Relaxed structures from a DFT study of the reaction O-H* + Sn(OtBu)4 → O-Sn(OtBu)3* + tBuOH (first ligand exchange) on hydroxylated rutile SnO2(110), with 4.7 terminal OH and 4.7 bridging OH per nm²

They can include metastable forms and reference structures, such as a clean host or a free molecule. Learned potentials proposed many of the starting structures, and made any amorphous part.

A slab (C12H50O111Sn49), relaxed in r2SCAN+rVV10 with the first 90 atoms held:
222
Lattice="11.7086 0 0 4.0184 10.9974 0 0 0 35" pbc="T T F"
H 0.828 0.143 6.003
H 3.453 1.976 6.006
H 6.062 3.806 6
H 8.692 5.643 6.003
H 11.317 7.475 6.007
H 13.927 9.304 6.001
O 2.922 1.295 6.444
O 5.537 3.125 6.444
O 8.164 4.962 6.444
O 10.786 6.794 6.445
O 13.402 8.622 6.445
O 4.319 10.459 6.444
H 6.565 1.755 6.693
H 9.187 3.588 6.692
H 11.807 5.422 6.694
H 2.718 7.256 6.695
H 5.341 9.089 6.694
H 7.963 10.921 6.693
O 7.095 1.01 7.107
O 9.716 2.843 7.107
O 12.337 4.676 7.109
O 3.249 6.51 7.108
O 5.871 8.343 7.108
O 8.492 10.176 7.108
O 9.669 0.12 8.24
O 12.29 1.953 8.241
O 3.202 3.786 8.242
O 5.824 5.619 8.24
O 8.445 7.452 8.241
O 11.066 9.284 8.242
Sn 2.659 1.777 8.392
Sn 5.279 3.61 8.392
Sn 7.901 5.443 8.391
Sn 10.522 7.275 8.392
Sn 13.143 9.109 8.392
Sn 4.056 10.942 8.392
Sn 8.5 1.793 8.464
Sn 11.122 3.626 8.466
Sn 2.034 5.459 8.466
Sn 4.655 7.292 8.465
Sn 7.277 9.125 8.466
Sn 9.898 10.958 8.466
O 4.719 1.633 8.638
O 7.339 3.466 8.635
O 9.961 5.299 8.638
O 12.582 7.132 8.639
O 3.494 8.965 8.635
O 6.116 10.798 8.637
O 7.262 0.776 9.745
O 9.883 2.609 9.745
O 12.504 4.442 9.746
O 3.417 6.274 9.745
O 6.038 8.107 9.745
O 8.659 9.94 9.746
O 11.658 0.071 10.449
O 2.571 1.904 10.45
O 5.192 3.738 10.449
O 7.813 5.571 10.449
O 10.434 7.403 10.45
O 13.055 9.236 10.45
Sn 1.314 0.911 11.747
O 5.114 1.058 11.712
Sn 3.936 2.744 11.747
O 7.735 2.891 11.712
Sn 6.556 4.577 11.747
O 10.356 4.724 11.713
Sn 9.178 6.41 11.747
O 12.977 6.557 11.713
Sn 11.799 8.243 11.747
O 3.89 8.39 11.713
Sn 14.42 10.076 11.748
O 6.511 10.223 11.714
Sn 7.173 0.905 11.802
Sn 9.794 2.737 11.802
Sn 12.415 4.57 11.802
Sn 3.328 6.403 11.802
Sn 5.949 8.236 11.802
Sn 8.57 10.069 11.802
O 9.226 0.759 11.857
O 11.847 2.592 11.857
O 2.76 4.425 11.857
O 5.381 6.258 11.858
O 8.002 8.091 11.858
O 10.623 9.924 11.857
O 2.657 1.782 13.054
O 5.278 3.615 13.054
O 7.899 5.448 13.054
O 10.52 7.281 13.055
O 13.141 9.114 13.055
O 4.054 10.947 13.054
O 7.122 0.974 13.847
O 9.746 2.808 13.847
O 12.363 4.636 13.844
O 3.285 6.476 13.845
O 5.904 8.306 13.852
O 8.516 10.136 13.852
O 12.263 1.998 15.048
O 3.173 3.827 15.045
O 11.036 9.328 15.048
Sn 11.695 0.018 15.1
O 9.643 0.163 15.054
Sn 2.607 1.848 15.098
Sn 5.229 3.685 15.094
Sn 7.855 5.518 15.1
Sn 13.707 5.508 15.135
O 5.801 5.666 15.051
Sn 10.472 7.352 15.109
O 8.42 7.497 15.055
Sn 13.09 9.181 15.102
Sn 5.841 0.01 15.155
O 4.665 1.697 15.184
Sn 8.466 1.846 15.152
O 7.289 3.532 15.188
Sn 11.088 3.679 15.158
O 9.913 5.366 15.186
O 12.53 7.194 15.187
Sn 4.631 7.351 15.16
O 3.442 9.029 15.189
Sn 7.237 9.173 15.168
O 6.062 10.861 15.191
O 7.211 0.848 16.445
O 9.83 2.692 16.449
O 3.359 6.346 16.427
O 12.45 4.533 16.453
O 5.978 8.201 16.483
O 8.597 10.013 16.46
O 5.143 3.807 17.141
O 11.623 0.134 17.157
O 2.521 1.955 17.155
O 7.785 5.644 17.155
O 10.4 7.472 17.176
O 13.004 9.29 17.155
O 5.064 1.117 18.232
O 7.686 2.952 18.258
O 10.311 4.791 18.279
O 12.953 6.622 18.329
O 3.817 8.436 18.278
Sn 1.282 0.96 18.446
Sn 3.909 2.784 18.416
Sn 6.534 4.619 18.412
Sn 9.149 6.465 18.45
Sn 14.379 10.131 18.422
O 6.457 10.271 18.355
Sn 7.126 0.969 18.5
Sn 9.745 2.816 18.507
Sn 12.371 4.638 18.516
Sn 3.292 6.455 18.457
Sn 11.783 8.292 18.471
Sn 8.524 10.138 18.514
O 9.202 0.822 18.63
O 2.736 4.453 18.625
O 5.368 6.281 18.597
Sn 5.876 8.295 18.58
O 10.594 9.958 18.641
O 11.823 2.632 18.655
O 7.968 8.134 18.72
O 2.69 1.762 19.797
O 5.312 3.569 19.772
O 7.924 5.408 19.795
O 10.561 7.235 19.82
O 13.138 9.187 19.76
O 4.065 10.929 19.791
H 3.226 1.034 20.225
H 5.846 2.82 20.182
H 8.45 4.663 20.213
H 11.093 6.485 20.226
H 4.556 10.18 20.227
O 6.831 1.446 20.446
O 9.479 3.283 20.462
O 12.119 5.096 20.469
O 3.272 6.662 20.469
O 5.465 8.625 20.523
O 8.388 10.718 20.451
H 13.607 8.978 20.67
H 6.214 0.794 20.819
H 8.96 2.593 20.899
H 11.589 4.412 20.902
H 2.773 5.993 20.964
H 8.046 10.023 21.027
H 5.724 5.177 21.593
H 5.997 10.553 21.838
H 12.392 10.669 21.793
O 14.418 9.012 21.919
Sn 4.341 7.824 21.969
H 11.862 8.199 22.003
H 7.579 8.441 21.956
H 3.721 3.744 22.102
C 5.926 5.228 22.666
H 9.654 0.379 22.79
C 12.884 10.621 22.766
H 6.567 4.379 22.919
H 6.481 6.142 22.896
C 12.408 8.154 22.949
C 6.153 10.706 22.907
H 2.929 0.447 23.037
O 3.734 6.234 22.988
H 12.865 7.167 23.047
C 7.768 8.759 22.987
C 13.478 9.239 23.012
H 8.614 9.452 23.011
C 3.882 3.878 23.175
H 1.215 0.114 23.335
C 4.611 5.193 23.442
H 4.461 3.029 23.547
O 5.434 8.455 23.506
H 12.146 10.86 23.536
H 8.051 7.869 23.553
C 6.507 9.384 23.587
H 2.91 3.882 23.672
H 11.685 8.283 23.757
C 14.197 9.198 24.351
H 14.996 9.939 24.386
H 14.632 8.214 24.538
C 4.859 5.392 24.933
H 5.323 6.365 25.099
C 6.721 9.625 25.083
H 13.486 9.414 25.151
H 5.511 4.611 25.332
H 7.559 10.304 25.251
H 3.911 5.362 25.474
H 5.822 10.06 25.523
H 6.928 8.679 25.586

A slab (C12H50O111Sn49), relaxed in r2SCAN+rVV10 with the first 90 atoms held:
222
Lattice="11.7086 0 0 4.0184 10.9974 0 0 0 35" pbc="T T F"
H 0.828 0.143 6.003
H 3.453 1.976 6.006
H 6.062 3.806 6
H 8.692 5.643 6.003
H 11.317 7.475 6.007
H 13.927 9.304 6.001
O 2.922 1.295 6.444
O 5.537 3.125 6.444
O 8.164 4.962 6.444
O 10.786 6.794 6.445
O 13.402 8.622 6.445
O 4.319 10.459 6.444
H 6.565 1.755 6.693
H 9.187 3.588 6.692
H 11.807 5.422 6.694
H 2.718 7.256 6.695
H 5.341 9.089 6.694
H 7.963 10.921 6.693
O 7.095 1.01 7.107
O 9.716 2.843 7.107
O 12.337 4.676 7.109
O 3.249 6.51 7.108
O 5.871 8.343 7.108
O 8.492 10.176 7.108
O 9.669 0.12 8.24
O 12.29 1.953 8.241
O 3.202 3.786 8.242
O 5.824 5.619 8.24
O 8.445 7.452 8.241
O 11.066 9.284 8.242
Sn 2.659 1.777 8.392
Sn 5.279 3.61 8.392
Sn 7.901 5.443 8.391
Sn 10.522 7.275 8.392
Sn 13.143 9.109 8.392
Sn 4.056 10.942 8.392
Sn 8.5 1.793 8.464
Sn 11.122 3.626 8.466
Sn 2.034 5.459 8.466
Sn 4.655 7.292 8.465
Sn 7.277 9.125 8.466
Sn 9.898 10.958 8.466
O 4.719 1.633 8.638
O 7.339 3.466 8.635
O 9.961 5.299 8.638
O 12.582 7.132 8.639
O 3.494 8.965 8.635
O 6.116 10.798 8.637
O 7.262 0.776 9.745
O 9.883 2.609 9.745
O 12.504 4.442 9.746
O 3.417 6.274 9.745
O 6.038 8.107 9.745
O 8.659 9.94 9.746
O 11.658 0.071 10.449
O 2.571 1.904 10.45
O 5.192 3.738 10.449
O 7.813 5.571 10.449
O 10.434 7.403 10.45
O 13.055 9.236 10.45
Sn 1.314 0.911 11.747
O 5.114 1.058 11.712
Sn 3.936 2.744 11.747
O 7.735 2.891 11.712
Sn 6.556 4.577 11.747
O 10.356 4.724 11.713
Sn 9.178 6.41 11.747
O 12.977 6.557 11.713
Sn 11.799 8.243 11.747
O 3.89 8.39 11.713
Sn 14.42 10.076 11.748
O 6.511 10.223 11.714
Sn 7.173 0.905 11.802
Sn 9.794 2.737 11.802
Sn 12.415 4.57 11.802
Sn 3.328 6.403 11.802
Sn 5.949 8.236 11.802
Sn 8.57 10.069 11.802
O 9.226 0.759 11.857
O 11.847 2.592 11.857
O 2.76 4.425 11.857
O 5.381 6.258 11.858
O 8.002 8.091 11.858
O 10.623 9.924 11.857
O 2.657 1.782 13.054
O 5.278 3.615 13.054
O 7.899 5.448 13.054
O 10.52 7.281 13.055
O 13.141 9.114 13.055
O 4.054 10.947 13.054
O 7.122 0.974 13.847
O 9.746 2.808 13.847
O 12.363 4.636 13.844
O 3.286 6.476 13.844
O 5.904 8.306 13.852
O 8.516 10.136 13.852
O 12.263 1.998 15.048
O 3.173 3.826 15.045
O 11.036 9.328 15.047
Sn 11.695 0.018 15.1
O 9.643 0.163 15.053
Sn 2.607 1.848 15.098
Sn 5.229 3.686 15.094
Sn 7.855 5.518 15.1
Sn 13.706 5.508 15.135
O 5.801 5.666 15.051
Sn 10.472 7.352 15.109
O 8.42 7.497 15.055
Sn 13.09 9.182 15.101
Sn 5.841 0.01 15.155
O 4.666 1.697 15.184
Sn 8.467 1.846 15.152
O 7.289 3.533 15.188
Sn 11.088 3.679 15.158
O 9.913 5.366 15.186
O 12.53 7.194 15.186
Sn 4.631 7.351 15.16
O 3.442 9.029 15.188
Sn 7.237 9.173 15.168
O 6.062 10.861 15.191
O 7.21 0.849 16.445
O 3.359 6.346 16.426
O 9.83 2.693 16.45
O 12.449 4.534 16.454
O 5.978 8.201 16.483
O 8.597 10.014 16.459
O 5.144 3.806 17.141
O 11.622 0.134 17.157
O 2.521 1.954 17.155
O 7.786 5.644 17.155
O 10.4 7.472 17.177
O 13.004 9.29 17.153
O 5.064 1.117 18.233
O 7.686 2.952 18.259
O 10.311 4.791 18.282
O 12.953 6.623 18.33
O 3.818 8.436 18.277
Sn 1.282 0.96 18.446
Sn 3.909 2.784 18.416
Sn 6.535 4.619 18.412
Sn 14.378 10.13 18.422
O 6.456 10.27 18.356
Sn 7.126 0.969 18.499
Sn 9.745 2.816 18.509
Sn 12.371 4.639 18.517
Sn 3.292 6.455 18.455
Sn 9.149 6.466 18.45
Sn 11.783 8.293 18.471
Sn 8.523 10.138 18.513
O 9.202 0.822 18.631
O 2.736 4.453 18.623
O 5.368 6.28 18.596
Sn 5.876 8.295 18.58
O 10.593 9.958 18.639
O 11.823 2.632 18.656
O 7.968 8.134 18.72
O 2.69 1.761 19.798
O 5.312 3.569 19.773
O 7.923 5.408 19.796
O 10.56 7.238 19.821
O 13.136 9.188 19.759
O 4.064 10.93 19.791
H 3.226 1.033 20.225
H 5.845 2.821 20.184
H 8.449 4.663 20.214
H 11.091 6.492 20.23
H 4.553 10.181 20.229
O 6.832 1.442 20.447
O 9.482 3.282 20.463
O 12.125 5.096 20.469
O 3.276 6.657 20.468
O 5.465 8.62 20.524
O 8.387 10.715 20.451
H 13.612 8.978 20.67
H 6.216 0.789 20.819
H 8.966 2.59 20.902
H 11.595 4.412 20.903
H 2.751 6.007 20.961
H 8.043 10.018 21.024
H 5.681 5.191 21.598
H 12.624 10.913 21.751
H 7.572 8.413 21.926
O 14.421 9.011 21.898
H 6.003 10.54 21.852
Sn 4.338 7.819 21.968
H 11.778 8.538 21.987
H 3.655 3.778 22.051
H 9.963 0.467 22.748
C 5.872 5.214 22.675
C 13.105 10.814 22.726
H 6.494 4.346 22.912
H 6.44 6.111 22.934
C 12.323 8.426 22.928
C 6.182 10.681 22.92
H 2.971 0.41 23.04
O 3.694 6.253 22.999
H 12.657 7.39 23.021
C 7.775 8.715 22.96
H 8.63 9.397 22.985
C 13.519 9.371 22.987
C 3.799 3.888 23.129
H 1.259 0.101 23.367
C 4.547 5.184 23.435
H 8.381 0.154 23.489
H 4.357 3.021 23.492
H 8.052 7.814 23.511
O 5.442 8.434 23.503
H 2.82 3.899 23.611
C 6.529 9.348 23.582
H 11.627 8.639 23.743
C 14.221 9.246 24.329
H 15.096 9.895 24.375
H 14.546 8.219 24.51
C 4.781 5.345 24.933
H 5.261 6.305 25.126
H 13.532 9.534 25.126
C 6.762 9.568 25.077
H 7.608 10.239 25.243
H 5.414 4.543 25.322
H 3.826 5.321 25.462
H 5.873 10.005 25.535
H 6.967 8.615 25.566

A slab (C12H50O111Sn49), relaxed in r2SCAN+rVV10 with the first 90 atoms held:
222
Lattice="11.7086 0 0 4.0184 10.9974 0 0 0 35" pbc="T T F"
H 0.828 0.143 6.003
H 3.453 1.976 6.006
H 6.062 3.806 6
H 8.692 5.643 6.003
H 11.317 7.475 6.007
H 13.927 9.304 6.001
O 2.922 1.295 6.444
O 5.537 3.125 6.444
O 8.164 4.962 6.444
O 10.786 6.794 6.445
O 13.402 8.622 6.445
O 4.319 10.459 6.444
H 6.565 1.755 6.693
H 9.187 3.588 6.692
H 11.807 5.422 6.694
H 2.718 7.256 6.695
H 5.341 9.089 6.694
H 7.963 10.921 6.693
O 7.095 1.01 7.107
O 9.716 2.843 7.107
O 12.337 4.676 7.109
O 3.249 6.51 7.108
O 5.871 8.343 7.108
O 8.492 10.176 7.108
O 9.669 0.12 8.24
O 12.29 1.953 8.241
O 3.202 3.786 8.242
O 5.824 5.619 8.24
O 8.445 7.452 8.241
O 11.066 9.284 8.242
Sn 2.659 1.777 8.392
Sn 5.279 3.61 8.392
Sn 7.901 5.443 8.391
Sn 10.522 7.275 8.392
Sn 13.143 9.109 8.392
Sn 4.056 10.942 8.392
Sn 8.5 1.793 8.464
Sn 11.122 3.626 8.466
Sn 2.034 5.459 8.466
Sn 4.655 7.292 8.465
Sn 7.277 9.125 8.466
Sn 9.898 10.958 8.466
O 4.719 1.633 8.638
O 7.339 3.466 8.635
O 9.961 5.299 8.638
O 12.582 7.132 8.639
O 3.494 8.965 8.635
O 6.116 10.798 8.637
O 7.262 0.776 9.745
O 9.883 2.609 9.745
O 12.504 4.442 9.746
O 3.417 6.274 9.745
O 6.038 8.107 9.745
O 8.659 9.94 9.746
O 11.658 0.071 10.449
O 2.571 1.904 10.45
O 5.192 3.738 10.449
O 7.813 5.571 10.449
O 10.434 7.403 10.45
O 13.055 9.236 10.45
Sn 1.314 0.911 11.747
O 5.114 1.058 11.712
Sn 3.936 2.744 11.747
O 7.735 2.891 11.712
Sn 6.556 4.577 11.747
O 10.356 4.724 11.713
Sn 9.178 6.41 11.747
O 12.977 6.557 11.713
Sn 11.799 8.243 11.747
O 3.89 8.39 11.713
Sn 14.42 10.076 11.748
O 6.511 10.223 11.714
Sn 7.173 0.905 11.802
Sn 9.794 2.737 11.802
Sn 12.415 4.57 11.802
Sn 3.328 6.403 11.802
Sn 5.949 8.236 11.802
Sn 8.57 10.069 11.802
O 9.226 0.759 11.857
O 11.847 2.592 11.857
O 2.76 4.425 11.857
O 5.381 6.258 11.858
O 8.002 8.091 11.858
O 10.623 9.924 11.857
O 2.657 1.782 13.054
O 5.278 3.615 13.054
O 7.899 5.448 13.054
O 10.52 7.281 13.055
O 13.141 9.114 13.055
O 4.054 10.947 13.054
O 7.129 0.977 13.843
O 9.744 2.808 13.847
O 12.368 4.642 13.847
O 8.516 10.134 13.844
O 3.284 6.476 13.854
O 5.897 8.301 13.852
O 9.642 0.165 15.047
O 3.177 3.833 15.046
O 8.414 7.494 15.049
O 11.043 9.33 15.042
Sn 5.848 0.013 15.132
Sn 11.696 0.017 15.101
Sn 2.609 1.854 15.102
O 12.263 1.995 15.052
Sn 5.227 3.683 15.107
Sn 7.849 5.513 15.097
O 5.795 5.661 15.057
Sn 10.47 7.352 15.095
Sn 13.096 9.182 15.099
O 4.668 1.696 15.186
Sn 8.466 1.845 15.156
O 7.284 3.527 15.184
Sn 11.088 3.678 15.15
O 9.909 5.365 15.189
Sn 13.712 5.516 15.159
O 12.53 7.198 15.185
Sn 4.625 7.346 15.173
O 3.444 9.03 15.19
Sn 7.233 9.171 15.158
O 6.066 10.864 15.19
O 9.825 2.688 16.448
O 12.456 4.509 16.444
O 8.618 10.016 16.428
O 7.198 0.853 16.451
O 3.364 6.362 16.467
O 5.974 8.201 16.479
O 7.758 5.624 17.148
O 10.384 7.482 17.147
O 11.612 0.124 17.158
O 2.535 1.975 17.159
O 5.135 3.792 17.171
O 13.023 9.3 17.155
O 12.917 6.606 18.231
O 5.059 1.104 18.323
O 7.675 2.952 18.265
O 10.308 4.787 18.26
O 3.861 8.458 18.348
O 6.497 10.309 18.278
Sn 1.276 0.966 18.424
Sn 6.512 4.63 18.437
Sn 9.146 6.447 18.411
Sn 11.776 8.281 18.422
Sn 7.127 0.974 18.509
Sn 3.895 2.779 18.471
Sn 9.735 2.813 18.505
Sn 12.371 4.631 18.498
Sn 3.278 6.476 18.53
Sn 8.532 10.122 18.456
Sn 14.385 10.122 18.451
O 11.799 2.635 18.629
O 7.985 8.111 18.605
Sn 5.914 8.321 18.572
O 9.199 0.8 18.652
O 2.738 4.466 18.657
O 5.355 6.307 18.685
O 10.611 9.962 18.656
O 2.602 1.793 19.765
O 5.31 3.574 19.812
O 7.929 5.409 19.784
O 10.542 7.244 19.786
O 13.159 9.064 19.797
O 4.071 10.929 19.792
H 5.858 2.837 20.214
H 8.459 4.664 20.201
H 11.071 6.497 20.197
H 13.68 8.298 20.206
H 4.6 10.199 20.22
O 6.925 1.494 20.464
O 9.48 3.294 20.457
O 12.104 5.12 20.452
O 2.867 6.903 20.454
O 5.732 8.838 20.501
O 8.417 10.238 20.482
H 2.664 1.287 20.67
H 13.972 6.229 20.805
H 8.927 2.621 20.881
H 11.576 4.44 20.895
H 9.136 9.759 20.936
H 6.455 0.824 20.976
H 3.728 8.994 21.804
H 2.083 3.162 21.872
H 8.904 6.652 21.898
Sn 6.886 9.55 21.944
O 2.423 0.529 21.958
H 4.438 2.276 21.968
H 4.885 6.795 22.128
H 10.973 7.984 22.334
O 8.699 9.17 22.692
H 12.52 2.38 22.829
C 1.863 2.675 22.824
C 4.225 1.816 22.935
C 8.607 6.762 22.943
C 3.569 9.122 22.874
C 2.748 1.45 23.038
H 7.516 6.747 23.003
H 4.845 0.923 23.051
H 14.263 8.785 23.102
H 15.358 10.181 23.132
C 4.607 6.852 23.181
H 3.617 6.401 23.288
C 10.676 8.102 23.378
H 8.987 5.903 23.502
C 9.154 8.07 23.5
O 5.915 8.852 23.515
H 2.028 3.401 23.623
C 4.598 8.304 23.649
H 4.501 2.531 23.712
H 11.062 9.056 23.743
H 5.317 6.275 23.779
H 11.126 7.298 23.963
H 1.407 0.503 24.444
C 2.45 0.814 24.386
H 7.092 10.933 24.561
C 8.731 8.279 24.949
H 7.644 8.298 25.024
C 4.296 8.375 25.146
H 2.648 1.535 25.182
H 9.127 9.228 25.319
H 3.322 7.933 25.363
H 4.292 9.413 25.484
H 9.119 7.477 25.581
H 5.059 7.833 25.707

A slab (C12H50O111Sn49), relaxed in r2SCAN+rVV10 with the first 90 atoms held:
222
Lattice="11.7086 0 0 4.0184 10.9974 0 0 0 35" pbc="T T F"
H 0.828 0.143 6.003
H 3.453 1.976 6.006
H 6.062 3.806 6
H 8.692 5.643 6.003
H 11.317 7.475 6.007
H 13.927 9.304 6.001
O 2.922 1.295 6.444
O 5.537 3.125 6.444
O 8.164 4.962 6.444
O 10.786 6.794 6.445
O 13.402 8.622 6.445
O 4.319 10.459 6.444
H 6.565 1.755 6.693
H 9.187 3.588 6.692
H 11.807 5.422 6.694
H 2.718 7.256 6.695
H 5.341 9.089 6.694
H 7.963 10.921 6.693
O 7.095 1.01 7.107
O 9.716 2.843 7.107
O 12.337 4.676 7.109
O 3.249 6.51 7.108
O 5.871 8.343 7.108
O 8.492 10.176 7.108
O 9.669 0.12 8.24
O 12.29 1.953 8.241
O 3.202 3.786 8.242
O 5.824 5.618 8.24
O 8.445 7.452 8.241
O 11.066 9.284 8.242
Sn 2.659 1.777 8.392
Sn 5.279 3.61 8.392
Sn 7.901 5.443 8.391
Sn 10.522 7.275 8.392
Sn 13.143 9.109 8.392
Sn 4.056 10.942 8.392
Sn 8.5 1.793 8.464
Sn 11.122 3.626 8.466
Sn 2.034 5.459 8.466
Sn 4.655 7.292 8.465
Sn 7.277 9.125 8.466
Sn 9.898 10.958 8.466
O 4.719 1.633 8.638
O 7.339 3.466 8.635
O 9.961 5.299 8.638
O 12.582 7.132 8.638
O 3.494 8.965 8.635
O 6.116 10.798 8.637
O 7.262 0.776 9.745
O 9.883 2.609 9.745
O 12.504 4.442 9.746
O 3.417 6.274 9.746
O 6.038 8.107 9.745
O 8.659 9.94 9.746
O 11.658 0.071 10.449
O 2.571 1.904 10.45
O 5.192 3.738 10.449
O 7.813 5.57 10.449
O 10.434 7.403 10.45
O 13.056 9.236 10.45
Sn 1.314 0.911 11.747
O 5.114 1.058 11.712
Sn 3.936 2.744 11.747
O 7.735 2.891 11.712
Sn 6.556 4.577 11.747
O 10.356 4.724 11.713
Sn 9.178 6.41 11.747
O 12.977 6.557 11.713
Sn 11.799 8.243 11.747
O 3.89 8.39 11.713
Sn 14.42 10.076 11.748
O 6.511 10.223 11.714
Sn 7.173 0.904 11.802
Sn 9.794 2.737 11.802
Sn 12.415 4.57 11.802
Sn 3.328 6.403 11.802
Sn 5.949 8.236 11.802
Sn 8.57 10.069 11.802
O 9.226 0.759 11.857
O 11.847 2.592 11.857
O 2.76 4.425 11.858
O 5.381 6.258 11.858
O 8.002 8.091 11.858
O 10.623 9.924 11.857
O 2.657 1.782 13.054
O 5.278 3.615 13.054
O 7.899 5.448 13.054
O 10.52 7.28 13.054
O 13.141 9.114 13.054
O 4.054 10.947 13.054
O 7.124 0.974 13.849
O 9.745 2.807 13.849
O 12.361 4.636 13.844
O 3.282 6.476 13.842
O 5.905 8.307 13.849
O 8.519 10.138 13.851
O 12.263 1.999 15.049
O 3.174 3.826 15.046
O 5.801 5.667 15.047
O 11.036 9.327 15.048
Sn 11.696 0.019 15.1
O 9.643 0.165 15.051
Sn 2.608 1.847 15.098
Sn 5.23 3.687 15.098
Sn 7.853 5.517 15.103
Sn 13.705 5.507 15.133
Sn 10.472 7.35 15.106
O 8.42 7.496 15.055
Sn 13.091 9.183 15.099
Sn 5.843 0.011 15.157
O 4.667 1.698 15.19
Sn 8.467 1.846 15.156
O 7.289 3.532 15.188
Sn 11.086 3.678 15.158
O 9.911 5.365 15.189
O 12.53 7.194 15.189
Sn 4.629 7.351 15.152
O 3.443 9.03 15.183
Sn 7.24 9.175 15.163
O 6.063 10.861 15.188
O 7.211 0.851 16.449
O 3.364 6.34 16.419
O 9.829 2.695 16.457
O 12.446 4.534 16.451
O 5.98 8.196 16.47
O 8.6 10.013 16.459
O 5.15 3.811 17.149
O 13.004 9.299 17.149
O 11.619 0.136 17.155
O 2.52 1.955 17.155
O 7.779 5.639 17.162
O 10.395 7.468 17.172
O 5.066 1.115 18.249
O 3.814 8.429 18.245
O 7.684 2.952 18.271
O 10.318 4.793 18.3
O 12.956 6.623 18.324
O 6.461 10.278 18.33
Sn 1.278 0.96 18.446
Sn 3.911 2.783 18.416
Sn 6.531 4.622 18.439
Sn 3.298 6.448 18.448
Sn 14.382 10.124 18.426
Sn 7.129 0.967 18.506
Sn 9.744 2.816 18.519
Sn 12.375 4.639 18.511
Sn 9.145 6.464 18.451
Sn 11.78 8.294 18.455
Sn 8.524 10.136 18.515
O 9.206 0.816 18.639
O 2.736 4.449 18.6
O 5.364 6.292 18.617
Sn 5.874 8.305 18.551
O 10.593 9.958 18.636
O 11.825 2.637 18.669
O 7.96 8.132 18.714
O 2.69 1.761 19.797
O 5.308 3.561 19.783
O 7.93 5.41 19.801
O 10.555 7.248 19.813
O 13.138 9.157 19.753
O 4.074 10.911 19.79
H 3.221 1.035 20.229
H 5.842 2.811 20.185
H 8.453 4.667 20.225
H 11.086 6.51 20.228
H 4.604 10.141 20.18
O 6.851 1.43 20.457
O 9.477 3.278 20.472
O 12.183 5.144 20.47
O 3.239 6.607 20.474
O 5.411 8.719 20.47
O 8.38 10.673 20.462
H 13.509 8.806 20.676
H 6.251 0.771 20.843
H 2.402 6.26 20.825
H 8.938 2.598 20.902
H 11.718 4.452 20.959
H 7.998 9.979 21.014
H 11.6 9.519 21.676
H 9.512 0.096 21.804
H 6.071 10.87 21.847
H 3.491 4.305 21.94
Sn 4.31 7.867 21.891
O 14.054 8.476 21.978
H 7.184 8.511 22.146
H 5.92 3.742 22.336
O 5.247 6.242 22.468
H 11.586 8.047 22.668
C 11.856 9.105 22.653
C 13.75 10.742 22.816
C 2.183 0.018 22.92
C 3.439 4.685 22.962
H 2.664 5.459 23.011
C 13.342 9.283 22.967
H 14.817 10.854 23.009
H 3.151 0.496 23.093
C 7.237 8.739 23.215
H 1.396 0.69 23.267
C 5.857 4.155 23.343
C 4.792 5.249 23.389
O 4.813 9.114 23.359
H 8.206 9.197 23.431
H 11.259 9.624 23.406
H 9.176 0.369 23.519
H 3.129 3.873 23.625
H 6.829 4.573 23.607
C 6.099 9.669 23.636
H 7.175 7.788 23.745
H 5.618 3.35 24.042
H 13.349 7.697 24.427
C 13.633 8.751 24.362
H 14.689 8.863 24.602
C 4.704 5.843 24.792
H 3.978 6.659 24.824
H 5.674 6.244 25.092
H 13.047 9.303 25.099
C 6.142 9.876 25.149
H 4.399 5.087 25.519
H 7.082 10.342 25.453
H 5.317 10.518 25.46
H 6.046 8.916 25.66
